Relaxed structures from a DFT study of S on C's site next to vanadium (V, which isn't a vacancy) on Si's site in SiC (P63mc); 4H polytype, on the quasi-cubic site of C and the quasi-cubic site of Si

They can include metastable forms, forms that only their symmetry keeps from distorting, and reference structures, such as a clean host or a free molecule. Many lattices were held, and may come from another functional. Learned potentials proposed many of the starting structures, and made any amorphous part.

A supercell with the defect (79 C, 1 S, 79 Si and 1 V atoms, charge +2, net moment 1 μB), relaxed in HSE06:
160
Lattice="-6.1558 10.6622 0 7.6948 -2.6655 -10.0772 -12.3116 -5.3311 0" pbc="T T T"
Si 1.538 2.656 -10.076
S -10.772 2.658 -8.385
C -6.173 -5.305 -8.193
C -3.055 -5.3 -8.192
C -7.696 -2.668 -8.191
C -4.617 -2.663 -8.191
C 1.523 -2.66 -8.184
C 4.58 -2.663 -8.195
C -1.533 -2.648 -8.184
C -9.217 -0.029 -8.192
C -6.15 0 -8.19
C -3.074 -0.003 -8.183
C 0.003 0.004 -8.183
C 3.076 -0.002 -8.183
C -1.538 2.648 -8.185
C -7.656 2.671 -8.192
C -4.6 2.666 -8.19
C 1.539 2.665 -8.183
C -6.156 5.333 -8.188
C -3.083 5.329 -8.191
C -0.017 5.297 -8.195
Si -0.007 -3.553 -7.556
Si -6.166 -3.526 -7.554
Si -3.064 -3.516 -7.557
Si -7.672 -0.914 -7.554
Si -4.612 -0.888 -7.559
Si -6.114 1.773 -7.555
Si -3.075 1.768 -7.555
Si 3.077 1.775 -7.557
Si -4.619 4.44 -7.557
Si -1.566 4.409 -7.558
Si -3.119 7.103 -7.559
Si -4.614 -5.99 -7.502
Si -1.531 -0.877 -7.548
Si 1.53 -0.884 -7.549
Si 4.606 -0.883 -7.549
Si -9.03 1.665 -7.498
Si 0.001 1.769 -7.549
Si 1.539 4.428 -7.549
Si -7.681 4.451 -7.547
Si -0.203 6.992 -7.5
C -7.691 -6.222 -5.663
C -9.232 -3.553 -5.664
C -6.158 -3.552 -5.662
C -3.082 -3.551 -5.665
C -10.773 -0.882 -5.665
C -7.694 -0.891 -5.662
C -4.621 -0.892 -5.667
C -12.323 1.77 -5.662
C -9.221 1.772 -5.66
C -6.152 1.776 -5.662
C -3.08 1.776 -5.662
C -7.694 4.443 -5.658
C -4.618 4.442 -5.663
C -1.542 4.444 -5.67
C -10.772 4.453 -5.663
C -6.159 7.107 -5.661
C -3.08 7.107 -5.667
C -1.534 -0.883 -5.637
C 1.532 -0.884 -5.639
C 0 1.773 -5.64
Si -10.771 2.666 -5.053
Si -9.227 -5.328 -5.047
Si -6.166 -5.321 -5.027
Si -10.767 -2.658 -5.048
Si -7.695 -2.665 -5.034
Si -4.619 -2.662 -5.037
Si -1.542 -2.668 -5.047
Si -9.23 -0.013 -5.027
Si -6.154 0 -5.037
Si -3.089 0 -5.048
Si 0.001 0.003 -5.007
Si -7.675 2.674 -5.025
Si -4.613 2.667 -5.036
Si -1.545 2.671 -5.049
Si -9.219 5.341 -5.028
Si -6.151 5.332 -5.036
Si -3.081 5.33 -5.041
Si -0.003 5.316 -5.029
Si -4.617 7.992 -5.049
Si -1.554 8.003 -5.029
C -9.209 -5.336 -3.165
C -10.765 -2.638 -3.169
C -6.163 -0.001 -3.15
C -3.102 -0.007 -3.165
C -10.773 2.664 -3.169
C -1.544 2.69 -3.17
C -3.076 5.333 -3.154
C -7.712 7.98 -3.159
C -4.6 7.983 -3.16
C -7.694 -2.665 -3.146
C -4.619 -2.668 -3.149
C -12.312 0.002 -3.15
C -9.232 0.007 -3.149
C -13.848 2.664 -3.149
C -7.693 2.667 -3.146
C -4.618 2.666 -3.147
C -12.304 5.33 -3.149
C -9.236 5.325 -3.149
C -6.155 5.329 -3.147
C 0.001 0.008 -3.015
Si -6.156 8.793 -2.568
Si -10.681 -4.385 -2.546
Si -7.676 -4.439 -2.517
Si -12.31 -1.771 -2.526
Si -9.222 -1.762 -2.517
Si -6.156 -1.774 -2.518
Si -3.088 -1.778 -2.525
Si -13.851 0.888 -2.52
Si -10.772 0.891 -2.522
Si -7.694 0.892 -2.517
Si -4.635 0.89 -2.519
Si -1.628 0.943 -2.55
Si -9.234 3.549 -2.521
Si -15.381 3.555 -2.524
Si -12.306 3.553 -2.522
Si -6.154 3.554 -2.515
Si -3.085 3.564 -2.522
Si -10.768 6.22 -2.518
Si -7.698 6.201 -2.518
Si -4.611 6.205 -2.521
C -10.639 -4.363 -0.678
V 0 -0.058 -0.685
C -1.666 0.963 -0.68
C -6.156 8.72 -0.653
C -12.309 -1.773 -0.628
C -9.22 -1.752 -0.622
C -6.156 -1.774 -0.622
C -13.849 0.889 -0.625
C -10.772 0.891 -0.627
C -7.697 0.896 -0.623
C -4.642 0.888 -0.623
C -9.236 3.544 -0.626
C -15.381 3.555 -0.627
C -12.303 3.553 -0.626
C -6.156 3.554 -0.619
C -3.087 3.565 -0.625
C -13.821 6.221 -0.623
C -10.762 6.217 -0.623
C -7.706 6.193 -0.623
C -4.608 6.199 -0.625
C -9.238 8.884 -0.628
Si -7.691 -2.663 -0.003
Si -10.755 -2.632 -0.012
Si -15.383 -0.003 -0.003
Si -12.31 0.006 -0.007
Si -9.23 0.016 -0.001
Si -6.173 0.001 -0.001
Si -3.116 -0.002 -0.013
Si -16.887 2.628 -0.005
Si -13.838 2.663 -0.005
Si -10.77 2.66 0
Si -7.695 2.666 -0.001
Si -4.623 2.664 -0.001
Si -1.548 2.695 -0.011
Si -15.351 5.333 -0.011
Si -12.294 5.328 -0.004
Si -9.241 5.31 -0.001
Si -10.783 7.991 -0.005
Si -7.738 7.951 -0.007
